Calculated properties

gaseous ReEt(CO)5 by ωB97M-V//PBE0-D3(BJ) → ground-state spin multiplicity 1
CuAl (C2/m), Al vacancy, site of multiplicity 4 and symmetry m, lowest such form found, cell with β = 125° by PBEsol + dilute-defect thermodynamics with r2SCAN vibrations (remark: the same calculation in r2SCAN missed its lab check on diffusion in compounds) → log10 of the equilibrium concentration per lattice site at 400 °C (stoichiometric crystal) -11.3, log10 of the equilibrium concentration per lattice site at 400 °C (0.2 at.% excess Al) -11.9, log10 of the equilibrium concentration per lattice site at 400 °C (0.2 at.% excess Cu) -10.8
electron-attachment-induced NH₂ loss from gas-phase Si(NH₂)₂ giving Si(NH₂)⁻ by r2SCAN-D4//ωB97X-D3(BJ) (remark: not checked against measurements; a ground state's spin is unsure) → thermochemical threshold energy at 0 K 3.89 eV
*CH₂CHCHC → *CHCHCHC + *H on the N/Ti-terminated TiN(100) facet by RPBE//rev-vdW-DF2 (remark: not checked against measurements) → reaction energy (each species adsorbed separately) 0.88 eV
gas-phase dissociation GeMe2(OMe) → GeMe2 + OCH3 by ωB97M-V//ωB97X-D3(BJ) (remark: not checked against measurements; a structure keeps a stray imaginary mode) → bond dissociation energy at 0 K 2.56 eV
metal-insulator-metal stack (amorphous Al₂O₃, TaN(001) electrodes, O excess of 4.8 atoms/nm²), mean line of the regular N atoms inside the electrode in a stack by LAK ΔSCF on r2SCAN geometries (remark: one small model of the interface; the stack has a lower, rebuilt form) → core-level N 1s binding energy (from the Fermi level, calibrated to one measured line) 398.10 eV
elementary step CF₃C(O)CC(CF₃)O* + * → CF₂C(O)CC(CF₃)O* + F* on Rh(211) by harmonic transition-state theory on rev-vdW-DF2 (remark: this method missed its lab check on barriers) → log10 of the forward rate constant in s⁻¹ (200 °C) 4.7, log10 of the forward rate constant in s⁻¹ (300 °C) 6.2, log10 of the forward rate constant in s⁻¹ (400 °C) 7.3, log10 of the backward rate constant in s⁻¹ (300 °C, per site at unit coverages) -2.5
amorphous HfO₂ with 6.7 OH/nm² after adsorption of 6.7 HCl/nm², 1.20 nm² slab cell by r2SCAN+rVV10 (remark: a rebuilt layer, which a real surface needn't reach; from a provisional projection; one patch of a glass that a learned potential made) → mean ICOHP of the intact back bonds to O before the modification (lifted surface Hf bonded to 3 Cl of the added atoms) -5.47 eV, mean ICOHP of the intact back bonds to O after the modification (lifted surface Hf bonded to 3 Cl of the added atoms) -4.87 eV
single N-for-O substitution in a low-density model of amorphous InGaZnO₄ at 5.24 g/cm³, O site, originally CN = 3 with r(O–Ga) = 1.84, 1.84 Å and r(O–Zn) = 2.04 Å, EC − EF = 0, w.r.t. ½N₂ and ½O₂ by HSE06 (remark: a learned potential made the glass; not checked against measurements, and a related check on crystals missed; a single hole may be bound too weakly; one site in one model) → formation energy (charge 0) 4.42 eV
two-atom system of uncharged Li and Pd in free space, most stable electronic state found, plus sign indicates excess positive charge on the Pd side by scalar-relativistic r2SCAN → dipole moment (0.1 Å apart) -0.49 D, dipole moment (0.125 Å apart) -0.53 D, dipole moment (0.15 Å apart) -0.57 D, dipole moment (0.2 Å apart) -0.55 D, dipole moment (0.25 Å apart) -0.46 D, dipole moment (0.3 Å apart) -0.38 D
4H-silicon carbide (P6₃mc, hexagonal), H-C pair (Hᵢ–Cᵢ), 4H polytype, charge -1, C1 symmetry, local vibrational mode: the 7th highest of 7 found about its light atoms, in a phonon gap by r2SCAN (remark: its lab check passed, but had no case like this; further local modes may be missing) → harmonic wavenumber 679 cm-1, harmonic wavenumber (¹³C in place of ¹²C at the defect's C) 676 cm-1
α-cristobalite SiO₂(101) surface with 4.9 single silanol groups per nm², band of the O-H stretch of weakly hydrogen-bonded OH bonded to Si (one mode per cell) at the reacting site before the step O-H* + Ru(EtCp)(dmpd) → O-Ru(EtCp)* + Hdmpd (dmpd = 2,4-dimethylpentadienyl), 1.6 nm² per periodic cell by r2SCAN+rVV10 (remark: not checked against measurements) → infrared intensity (per cell, field normal to the surface) 18 km/mol
the third intermediate in the aqueous cleavage of the Si-O bond of Si(NHSiH3)(OSiH3)(OH)-OSiH3 (a cluster model of silicon oxynitride) by HF, 3 further explicit waters, etchant at 1 mol/L, associative path; at this point: adduct by B3LYP-D4/C-PCM → Si-O distance (bond to the leaving group) 1.896 Å, Si-F distance (new bond) 1.711 Å, angle between the new bond and the bond to the leaving group 178 degrees
gaseous Mo(cod)(CO)⁺, doublet, cation of: carbonyl(1,5-cyclooctadiene)molybdenum by ωB97X-D3(BJ) → shortest Mo-C distance (center to ligand) 1.949 Å, longest Mo-C distance (center to ligand) 2.253 Å, C-Mo-cod angle 94 degrees
AlEt3 adsorbed on bare Si(100), with buckled dimers (p(2×2)), undissociated, 0.85 molecules/nm² by r2SCAN+rVV10 (remark: at best metastable, as a reacted form is lower in r2SCAN+rVV10) → shortest bond from adsorbate Al to surface Si 2.56 Å, largest change in Al-C bond length on adsorption 0.069 Å, largest change in C-H bond length on adsorption 0.045 Å, largest change in C-C bond length on adsorption -0.021 Å
tetragonal (P42/nmc) phase of HfO₂ doped with Gd on 12.5% of cation sites, with 3.12% of the O sites vacant for charge compensation, zero external stress, random alloy modelled by one Hf₂₈Gd₄O₆₂ SQS by HSE06 (remark: not checked against measurements; the tetragonal cell is distorted, and is tetragonal only on average) → shortest edge of the pseudocubic cell 5.132 Å, middle edge of the pseudocubic cell 5.133 Å, longest edge of the pseudocubic cell 5.151 Å